compound, case, method, remark, result
LaF3(0001), "ligand transfer F* + TiCl4 → Cl* + TiFCl3, which hands Cl to a top La atom (originally bonded to 9 F; already with 1 Cl in place of as many F), 1.33 nm² cell", HSE06-D3(BJ)//r²SCAN+rVV10, r2SCAN+rVV10 missed its lab check on barriers; a lower path may exist; other bonds change too, intrinsic activation energy (relative to the adsorbed reactant) 0.44 eV; E_TS − E_separated reactants -0.98 eV; reverse reaction barrier with the products still adsorbed 0.83 eV; overall barrier including desorption (largest rise from any state to a later one) 1.38 eV
β-Si3N4(0001) with 6.0 F and 6.0 NH per nm², "ligand transfer F* + SOCl2 → Cl* + SOFCl, which hands Cl to a top Si atom (originally bonded to 3 N and 1 F), 1.50 nm² cell", HSE06-D3(BJ)//r²SCAN+rVV10, r2SCAN+rVV10 missed its lab check on barriers; a lower path may exist, intrinsic activation energy (relative to the adsorbed reactant) 2.87 eV; E_TS − E_separated reactants 2.37 eV; reverse reaction barrier with the products still adsorbed 2.19 eV; overall barrier including desorption (largest rise from any state to a later one) 2.87 eV
"2×1-reconstructed Ge(001), otherwise H-terminated", "reaction Br* + H* → HBr(g) (recombinative desorption) at neighbouring atoms of two dimers in one row (Ge-Br and Sn-H), 2.56 nm² cell", HSE06-D3(BJ)//r²SCAN+rVV10, r2SCAN+rVV10 missed its lab check on barriers; the saddle may be that of another motion, forward activation energy 1.76 eV; reverse activation barrier measured from the adsorbed final state 0.01 eV; overall energy barrier including desorption (largest rise from any state to a later one) 2.18 eV
a-HfO₂ with 6.7 F/nm², "ligand transfer F* + GeCl4 → Cl* + GeFCl3, which hands Cl to a top Hf atom (originally bonded to 5 F and 1 O), 1.19 nm² cell", HSE06-D3(BJ)//r²SCAN+rVV10, "r2SCAN+rVV10 missed its lab check on barriers; one patch of a glass that a learned potential made; the barrier may be largely the molecule's release from another site; the surface is metastable, as it has a lower form", intrinsic activation energy (relative to the adsorbed reactant) 0.99 eV; E_TS − E_separated reactants 0.16 eV; reverse reaction barrier with the products still adsorbed 0.46 eV; overall barrier including desorption (largest rise from any state to a later one) 1.14 eV
Si(100)-(2×1):Cl with one Cl on each dimer atom, "etch step (*Si)2(*SiCl)SiCl + Cl(g) → (*Si)(*SiCl)SiCl2 + *Si• (Cl• breaking the Si-Si back bond; biaxially strained by +2%), 1.23 nm² cell", HSE06-D3(BJ)//r²SCAN+rVV10, this method missed its lab check on barriers; a barrierless path may exist; semilocal DFT tends to lower or remove radicals' barriers; the saddle may be that of another motion, "intrinsic activation energy (relative to the adsorbed reactant) 0.05 eV; reverse activation barrier, E_a,rev 1.32 eV"
unpassivated Mo(110) surface, "reaction Ti(NMe2)3* → Ti(NMe2)2* + NMe2* (further dissociation; following Ti(NMe2)4 → Ti(NMe2)3* + NMe2*; the grafted Ti is bonded to four Mo of the surface), 1.12 nm² cell", RPBE//r²SCAN+rVV10, not checked against measurements, forward activation energy 0.75 eV; barrier for the reverse reaction 0.35 eV
bare Cu(110), "reaction N2H4 → NHNH2* + H* (dissociative adsorption), 1.08 nm² cell", r²SCAN+rVV10, this method missed its lab check on barriers, activation barrier from the adsorbed state 1.10 eV; E_TS − E(separated reactants) -0.40 eV; barrier for the reverse reaction 0.62 eV
"Ge(100)-(2×1):SH,H with one SH and one H per dimer and the SH groups aligned along one side of the row", "reaction S-H* + AlMe3 → S-AlMe2* + CH4 (first ligand exchange), 1.28 nm² cell", HSE06-D3(BJ)//r²SCAN+rVV10, r2SCAN+rVV10 missed its lab check on barriers, activation barrier from the adsorbed state 0.59 eV; E_TS − E(separated reactants) -0.32 eV; reverse activation barrier measured from the adsorbed final state 2.03 eV; overall energy barrier including desorption (largest rise from any state to a later one) 0.59 eV
a-InGaZnO₄, "reaction In-O + NH3 → In-NH2 + H-O of one molecule with one In-O bond, at one 2.12 Å bond picked for a low transition state, with the attacked In bonded to 6 O, and the leaving O to 1 Zn and 2 In at angles of 116° and 138° to the bond", r²SCAN on r²SCAN+rVV10 geometries, "barely checked against measurements; a learned potential made the glass; other bonds change too; probably about 0.2 eV too low, to judge by coupled cluster on molecules; the search is unsure in glasses with a metal; includes the molecule's move from another atom, where it may react more easily", E_TS − E(lowest state of the molecule beside the bond) 0.41 eV
amorphous hydrogenated silicon with 10 at.% hydrogen content (simulated as H₁₂Si₁₀₈), "reaction Si-H + HCl → Si-Cl + H2 of one molecule with one Si-H bond, mean over 3 typical bonds", PBE0-D3(BJ) on r²SCAN+rVV10 geometries, "barely checked against measurements; a learned potential made the glass; probably about 0.2 eV too low, to judge by coupled cluster on molecules", E_TS − E(lowest state of the molecule beside the bond) 0.31 eV
clean w-ZnO(10-10), "etch step *ZnF + HF(g) → *ZnF-F + H (on 1 O), where F is shared with Zn (HF splitting its H-F bond; once the site has reacted with 1 HF), 1.34 nm² cell", rev-vdW-DF2//r²SCAN+rVV10, not checked against measurements; a barrierless path may exist; a higher saddle may lie on the way; a lower path may exist, energy barrier from the adsorbed reactants to the transition state 0.66 eV; energy of the transition state with respect to the infinitely separated reactants -0.34 eV; reverse activation barrier 0.59 eV
amorphous SiO₂ with an areal OH density of 4.1 groups/nm², "reaction O-H* + O-Co(iPr-amd)* → (O)2Co* + HiPr-amd (later ligand exchange; following O-H* + Co(iPr-amd)2 → O-Co(iPr-amd)* + HiPr-amd; the grafted Co is bonded to one O of the surface; iPr-amd = N,N'-diisopropylacetamidinato), 1.45 nm² cell", RPBE//r²SCAN+rVV10, r2SCAN+rVV10 missed its lab check on barriers; a spin crossing wasn't calculated; may be largely strain; one patch of a glass that a learned potential made; the reference surface isn't in its lowest form, E_a (relative to the path's starting point) 0.11 eV; reverse activation barrier measured from the adsorbed final state 0.60 eV; overall energy barrier including desorption (largest rise from any state to a later one) 0.82 eV